At the DD-RSH-CAM level, cubic Xe (space group Fm-3m) (started as R-3m) shows a calculated band gap of 10.31 eV. In experiments on Xe (solid), the band gap is 9.3 eV (solid, at zero pressure).
According to evGW@r2SCAN, tetragonal AlKSe2 (space group I-42d) (at 6 GPa) has a calculated band gap of 4.86 eV.
At the DFT (PBEsol) level, rhombohedral Co2Cu3Pt2 (space group R3m) shows a net magnetic moment of 0.50 μB per atom.
At the AM05 level, Ti3PtO (space group Pm-3m) shows a density of states within about 0.2 eV of the Fermi level of 1.104 states/eV per atom and a largest spin moment on one atom of 0.000 μB.
According to r2SCAN0, GeH2ClI (space group Pna21) (at 2 GPa) has a calculated band gap of 5.32 eV.
According to hybrid DFT (HSE06), hexagonal Mn2P (space group P63/mmc) has a density of states within about 0.2 eV of the Fermi level of 0.400 states/eV per atom, a shear modulus (Hill average) of 130.8 GPa, a Young's modulus (Hill average) of 333.7 GPa, an elastic constant C11 of 388.2 GPa, an elastic constant C12 of 164.1 GPa and an elastic constant C13 of 158.9 GPa.
At the PET-OMat-S (machine-learned potential) level, trigonal Al2LaLuO6 (space group P-3m1) (at 5 GPa) shows a volume of 12.2 Å³ per atom.
At the SevenNet-l3i5 (machine-learned potential) level, tetragonal Al4CuIr3 (space group I4/mmm) (I4/mmm order with 50% unlike pairs) shows a transverse speed of sound in a polycrystal of 1.639 km/s and an elastic Debye temperature of 231.6 K.
At the B3PW91 level, monoclinic AsGeS3 (space group C2/m) (on the lattice of SiAsS3) (remark: doubtful) shows an extinction coefficient at 589 nm of 0.000.
At the DFT (PBEsol) level, tetragonal AuPt3Y2 (space group P4mm) (on the lattice of Y2AuAg3) (remark: doubtful) shows a density of states within about 0.2 eV of the Fermi level of 0.456 states/eV per atom.
At the DFT (r2SCAN) level, rhombohedral Ba2BiCl (space group R-3m) shows a calculated band gap of 1.05 eV.
At the PET-MAD-S 1.6 (machine-learned potential) level, Rh2Pt4In7Sn (space group Pm) (-1.6% uniaxial strain along [100]) shows a volume of 20.8 Å³ per atom.